Calculated properties

* 4H-carborundum, vacancy–germanium defect pair (V_C–Ge_Si), at the h site of Si and the k site of C, spin moment 0 μB in charge state +2 and 1 μB in charge state +1: r2SCAN (remark: such barriers missed their lab check, and real ones can be far lower) Marcus capture barrier (electron capture at charge +2) 0.39 eV, classical capture barrier from the configuration-coordinate curves (hole capture at charge +1) 0.21 eV, Marcus capture barrier (hole capture at charge +1) 0.22 eV
* monoclinic hafnium(IV) oxide, vacancy–tungsten defect pair (V_O–W_Hf), oxygen site having 3 hafnium neighbours, mean distance 2.08 Å, excess of spin-up over spin-down worth 3 μB at charge -1 and 2 μB at charge -2: r2SCAN (remark: the spin is unsure; the carrier changes its orbital on the way; such barriers missed their lab check, and real ones can be far lower) Marcus capture barrier (electron capture at charge -1) 0.03 eV
* β-trisilicon tetranitride, hydrogen–oxygen defect pair (H_i–O_N), N site, CN = 3 (Si), d_avg = 1.73 Å, M = 1 μB (q = -1), 0 μB (q = -2), metastable at q = -2: r2SCAN (remark: one charge is never the lowest (negative U); the pair isn't bound at some charges; from an extrapolated curve; such barriers missed their lab check, and real ones can be far lower) Marcus capture barrier (electron capture at charge -1) 0.34 eV, classical capture barrier from the configuration-coordinate curves (hole capture at charge -2) 1.40 eV, Marcus capture barrier (hole capture at charge -2) 1.24 eV
* ordered Hf0.5Zr0.5O2 in Pc, sulfur incorporated on the oxygen sublattice (S_O), O position, neighbour shell 2 Hf + 2 Zr averaging 2.19 Å, spin moment 1 μB at q = +5, 0 μB at q = +4, metastable at q = +4: DD-r2SCAN (remark: it has rearranged away from the named sites; one charge is never the lowest (negative U); an unsure charge correction; one vibration describes it poorly; a lower structure may be missing; such barriers missed their lab check, and real ones can be far lower) Marcus capture barrier (electron capture at charge +5) 1.11 eV
* zinc-blende indium monophosphide in F-43m, native phosphorus interstitial (P_i), M_tot = 0 μ_B at q = +1, M_tot = 1 μ_B at q = 0: HSE06 (remark: one vibration describes it poorly; from an extrapolated curve; such barriers missed their lab check, and real ones can be far lower) Marcus capture barrier (electron capture at charge +1) 0.08 eV
* bixbyite diindium trioxide, rhodium incorporated on the indium sublattice (Rh_In), indium site having 6 oxygen neighbours, mean distance 2.18 Å, excess of spin-up over spin-down worth 2 μB at charge +2 and 1 μB at charge +1: r2SCAN (remark: the carrier changes its orbital on the way; such barriers missed their lab check, and real ones can be far lower) Marcus capture barrier (electron capture at charge +2) 0.50 eV
* wurtzite GaN in P63mc, Mn on Ga's site next to S on N's site, net spin 3 μB at charge +2 and 4 μB at charge +1: r2SCAN (remark: the pair isn't bound at some charges; such barriers missed their lab check, and real ones can be far lower) Marcus capture barrier (electron capture at charge +2) 1.24 eV, classical capture barrier from the configuration-coordinate curves (hole capture at charge +1) 0.03 eV, Marcus capture barrier (hole capture at charge +1) 0.03 eV
* B1 magnesium monoxide, cadmium incorporated on the magnesium sublattice (Cd_Mg), M_tot = 1 μ_B at q = +1, M_tot = 0 μ_B at q = 0: HSE06 (remark: from an extrapolated curve; such barriers missed their lab check, and real ones can be far lower) Marcus capture barrier (hole capture at charge 0) 0.09 eV
* c-elemental silicon, tin–gallium defect pair (Sn_Si–Ga_Si), M_tot = 1 μ_B at q = 0, M_tot = 0 μ_B at q = -1: HISS (remark: the pair isn't bound at some charges; such barriers missed their lab check, and real ones can be far lower) Marcus capture barrier (electron capture at charge 0) 1.26 eV, Marcus capture barrier (hole capture at charge -1) 0.03 eV
* w-aluminium nitride, vacancy–zinc defect pair (V_N–Zn_Al), M_tot = 0 μ_B at q = +2, M_tot = 1 μ_B at q = +1: HISS (remark: such barriers missed their lab check, and real ones can be far lower) Marcus capture barrier (electron capture at charge +2) 2.36 eV, classical capture barrier from the configuration-coordinate curves (hole capture at charge +1) 0.11 eV, Marcus capture barrier (hole capture at charge +1) 0.08 eV
* beta-gallium sesquioxide, vacancy–titanium defect pair (V_O–Ti_Ga), Ga site with 6 O neighbours at a mean 2.00 Å and O site with 4 Ga neighbours at a mean 2.01 Å, magnetic moment 0 μ_B at q = +3 and 1 μ_B at q = +2: r2SCAN (remark: one charge is never the lowest (negative U); the pair isn't bound at some charges; the host also self-traps holes; from an extrapolated curve; such barriers missed their lab check, and real ones can be far lower) Marcus capture barrier (hole capture at charge +2) 0.61 eV
* rutile tin(IV) oxide, copper incorporated on the tin sublattice (Cu_Sn), total magnetic moment 4 μB for q = +1 and 3 μB for q = 0, metastable configuration at q = 0: DD-r2SCAN (remark: the spin is unsure; such barriers missed their lab check, and real ones can be far lower) Marcus capture barrier (electron capture at charge +1) 0.69 eV, classical capture barrier from the configuration-coordinate curves (hole capture at charge 0) 0.00 eV, Marcus capture barrier (hole capture at charge 0) 0.00 eV
* zirconium(IV) silicate in I4_1/amd, silicon monovacancy (V_Si), M_tot = 2 μ_B at q = 0, M_tot = 1 μ_B at q = -1: HISS (remark: the same atoms are lower as another defect; such barriers missed their lab check, and real ones can be far lower) Marcus capture barrier (electron capture at charge 0) 1.34 eV, Marcus capture barrier (hole capture at charge -1) 0.21 eV
* corundum (aluminum(III) oxide), tungsten incorporated on the aluminum sublattice (W_Al), M_tot = 0 μ_B at q = -3, M_tot = 1 μ_B at q = -4: r2SCAN (remark: one charge is never the lowest (negative U); a lower electronic state was found; an unsure charge correction; one vibration describes it poorly; a lower state was found; from an extrapolated curve; such barriers missed their lab check, and real ones can be far lower) Marcus capture barrier (electron capture at charge -3) 0.36 eV
* cubic gallium monoarsenide, vacancy–sulfur defect pair (V_As–S_As), M_tot = 0 μ_B at q = +2, M_tot = 1 μ_B at q = +1: r2SCAN (remark: one charge is never the lowest (negative U); the pair isn't bound at some charges; the carrier changes its orbital on the way; one vibration describes it poorly; such barriers missed their lab check, and real ones can be far lower) Marcus capture barrier (electron capture at charge +2) 0.01 eV, classical capture barrier from the configuration-coordinate curves (hole capture at charge +1) 0.07 eV, Marcus capture barrier (hole capture at charge +1) 0.02 eV
* zinc-blende Si0.5Ge0.5, iridium incorporated on the silicon sublattice (Ir_Si), atomically ordered alloy, net magnetization 1 μB/cell (q = 0), 0 μB/cell (q = -1): HSE06 (remark: the same atoms are lower as another defect; the spin is unsure; such barriers missed their lab check, and real ones can be far lower) Marcus capture barrier (electron capture at charge 0) 0.01 eV, Marcus capture barrier (hole capture at charge -1) 0.55 eV